First-principles data

At the r2SCAN+D4 level, SiCl2 (C2/m) shows a magnetic moment of 0.00 μB/atom.

According to r²SCAN, Si5P4H10 (P1) has a magnetic moment of 0.00 μB/atom.

At the r2SCAN+U level, Li2NiIO6 (R3) (remark: the magnetic order is undecided) shows a magnetic moment of 0.10 μB/atom.

According to r2SCAN+U, Li4Mo5F19 (C2/c) has a magnetic moment of 0.00 μB/atom.